DFT results

When interstitial O atom in the vicinity of the a-Al2O3/a-In3GaZn2O8 interface (2.2 Å into the amorphous Al2O3 from interface 1, bonded to 1 Al + 1 In + 1 O at charge +2, bonded to 2 Al + 1 In at charge -2) is calculated with DFT-HSE06 (remark: one site in one model; the defect moves or rebonds away from this site; not converged with the cell's size; its depth differs with its charge; this method missed its lab check), the thermodynamic charge-state transition energy (-1/-2) measured from the valence band top of amorphous In3GaZn2O8 is 2.05 eV, the conduction band minimum of amorphous In3GaZn2O8 minus the (-1/-2) charge transition level is 0.21 eV, the thermodynamic charge-state transition energy (-1/-2) measured from the valence band top of amorphous Al2O3 is 1.98 eV and the conduction band minimum of amorphous Al2O3 minus the (-1/-2) charge transition level is 3.45 eV.
When Ga on Hf's site near the interface of amorphous HfO2 on amorphous In3GaZn2O8 (5.8 Å into the amorphous HfO2 from interface 1, at a site bonded to 6 O) is calculated with DFT-r2SCAN (remark: one site in one model; a metastable level in HSE06; involves a charge at which the stack's own anions bond to each other; the same calculation in HSE06 missed its lab check), the thermodynamic charge-state transition energy (+1/0) measured from the valence band top of amorphous In3GaZn2O8 is 0.30 eV.